{"compound": "amorphous InGaZnO4 (cooled at 3 K/ps)", "system": "Ga atom (bonded to 4 O at 1.78 to 1.91 Å), defect-free, quenched sample 8", "method": "HSE06 on r2SCAN geometries", "remark": "such values missed their lab check; a learned potential made the glass", "C_Q (e²qQ/h) of ⁷¹Ga [MHz]": -21.3}
{"compound": "amorphous In-Ga oxide (In:Ga = 1:1)", "system": "Ga atom (bonded to 5 O; 3.76 Å from the defect) at interstitial H (charge -1; as H on metal; nearest metals Ga at 1.6 Å, In at 1.8 Å, Ga at 3.3 Å, In at 3.3 Å and In at 3.5 Å)", "method": "HSE06 on r2SCAN geometries", "remark": "such values missed their lab check; a learned potential made the glass; usually not the lowest form at this charge; includes a lasting rearrangement of the glass", "C_Q (e²qQ/h) of ⁷¹Ga [MHz]": -21.0}
{"compound": "gallium zinc oxide (amorphous, 5 Ga per 1 Zn)", "system": "Ga atom (bonded to 4 O at 1.84 to 1.97 Å), defect-free, quenched sample 2", "method": "LAK on r2SCAN geometries", "remark": "such values missed their lab check; a learned potential made the glass; the sign means little, as η is near 1", "C_Q (e²qQ/h) of ⁷¹Ga [MHz]": -21.1}
{"compound": "glassy Ga2O3", "system": "Ga atom (neighbours O at 1.86, 1.93, 1.95, 1.96 and 2.00 Å; nearest metal Ga at 2.81 Å; 2.33 Å from the defect) at interstitial H (charge +1; as a hydroxyl; nearest metals Ga at 2.3 Å, Ga at 2.3 Å, Ga at 2.8 Å, Ga at 2.8 Å and Ga at 3.2 Å)", "method": "r²SCAN", "remark": "such values missed their lab check; a learned potential made the glass", "C_Q (e²qQ/h) of ⁷¹Ga [MHz]": 9.4, "asymmetry ηQ of the quadrupole coupling tensor": 0.53}
{"compound": "amorphous In-Ga-Zn-O (In:Ga:Zn = 1:1:4)", "system": "Ga atom (with a share of the trapped electrons; neighbours O at 1.84, 1.96 and 2.08 Å; nearest metal Zn at 2.41 Å; 2.56 Å from the defect) at interstitial H (charge -1; as a hydroxyl; nearest metals Zn at 2.2 Å, Zn at 2.4 Å, Zn at 2.4 Å, Ga at 2.6 Å and In at 2.9 Å)", "method": "HSE06 on r2SCAN geometries", "remark": "such values missed their lab check; a learned potential made the glass; it may ionize in a larger cell; metals trap two of the electrons, and in HSE06 such forms are almost never as stable as charge +1", "C_Q (e²qQ/h) of ⁷¹Ga [MHz]": -37.8, "asymmetry ηQ of the quadrupole coupling tensor": 0.54}
{"compound": "amorphous In-Ga-Zn-O (In:Ga:Zn = 1:3:2)", "system": "Ga atom (bonded to 4 O at 1.87 to 1.96 Å), defect-free, quenched sample 2", "method": "LAK on r2SCAN geometries", "remark": "such values missed their lab check; a learned potential made the glass; the sign means little, as η is near 1", "C_Q (e²qQ/h) of ⁷¹Ga [MHz]": -16.5}
{"compound": "indium gallium oxide (amorphous, 3 In per 1 Ga)", "system": "Ga atom (bonded to 5 O at 1.92 to 2.04 Å), defect-free, quenched sample 1", "method": "LAK on r2SCAN geometries", "remark": "such values missed their lab check; a learned potential made the glass", "C_Q (e²qQ/h) of ⁷¹Ga [MHz]": 16.0}
{"compound": "amorphous In-Ga-Zn-O (In:Ga:Zn = 1:4:1)", "system": "Ga atom (bonded to 4 O; 3.95 Å from the defect) at an O vacancy (charge 0; the missing O was bonded to 1 In and 2 Ga; nearest metals Ga at 1.6 Å, Ga at 1.7 Å, In at 2.0 Å, Ga at 3.0 Å and Ga at 3.3 Å)", "method": "HSE06 on r2SCAN geometries", "remark": "such values missed their lab check; a learned potential made the glass", "C_Q (e²qQ/h) of ⁷¹Ga [MHz]": 18.5}
{"compound": "gallium zinc oxide (amorphous, 2 Ga per 1 Zn)", "system": "Ga atom (bonded to 4 O; 3.31 Å from the defect) at an O vacancy holding one H (charge -1; as H on metal; the missing O was bonded to 3 Ga; nearest metals Ga at 1.9 Å, Ga at 1.9 Å, Ga at 2.3 Å, Zn at 3.2 Å and Ga at 3.3 Å)", "method": "LAK on r2SCAN geometries", "remark": "such values missed their lab check; a learned potential made the glass; metals trap two of the electrons, and in HSE06 such forms are almost never as stable as charge +1", "C_Q (e²qQ/h) of ⁷¹Ga [MHz]": -13.1}
{"compound": "amorphous In-Ga-Zn-O (In:Ga:Zn = 1:2:1)", "system": "Ga atom (bonded to 4 O; 3.66 Å from the defect) at interstitial H (charge -1; as a hydroxyl; nearest metals Zn at 2.5 Å, Zn at 2.5 Å, Zn at 2.5 Å, Ga at 3.2 Å and Ga at 3.2 Å)", "method": "HSE06 on r2SCAN geometries", "remark": "such values missed their lab check; a learned potential made the glass; metals trap two of the electrons, and in HSE06 such forms are almost never as stable as charge +1; includes a lasting rearrangement of the glass", "C_Q (e²qQ/h) of ⁷¹Ga [MHz]": 14.0}
{"compound": "amorphous In-Ga-Zn oxide (In:Ga:Zn = 3:2:1)", "system": "Ga atom (bonded to 4 O; 3.26 Å from the defect) at an O vacancy holding two H (charge 0; as two H on metals; the missing O was bonded to 2 In and 1 Zn; nearest metals In at 2.0 Å, Zn at 2.3 Å, In at 2.4 Å, Ga at 2.8 Å and Ga at 3.4 Å)", "method": "LAK on r2SCAN geometries", "remark": "such values missed their lab check; a learned potential made the glass", "C_Q (e²qQ/h) of ⁷¹Ga [MHz]": -13.6}